Simulation summary

PZT 50/50 [R3, No. 146] by r2SCAN with the gap of HSE06, with independent particles → largest principal value of the long-wavelength refractive index n_∞ 2.41, single-oscillator energy E_0 7.1 eV